Q: What does HSE06 give for cesium nickel cobalt sulfide (Cs2Ni2CoS4) (Fmmm)?
A: The energy of formation is -0.96 eV/atom.

Q: What does PET-OMat-S (machine-learned potential) give for Hg5Zn2Te7 (I-4m2)?
A: The energy of formation is -0.24 eV/atom.

Task: estimate the HSE06 result for the Nb-Ga compound Nb2Ga (I4/mmm).
Answer: energy of formation -0.26 eV/atom

Q: What does LDA give for the Ba-Mg-In compound BaMg2In2 (I4/mmm) (remark: doubtful: it includes the strain energy of another functional's geometry)?
A: The energy of formation is -0.36 eV/atom.

Task: estimate the PBEsol result for Ba3MoSe6 (C2/m).
Answer: energy of formation -1.17 eV/atom

Q: What does PBEsol give for PbBaSO6 (P312)?
A: The energy of formation is -1.45 eV/atom.

Task: estimate the MACE-MPA-0 (machine-learned potential) result for strontium iridium rhodium oxide (SrIrRhO6) (P312).
Answer: energy of formation -1.43 eV/atom

Q: What does HSE06 give for Ti5WZn2 (I4/mmm)?
A: The energy of formation is -0.06 eV/atom.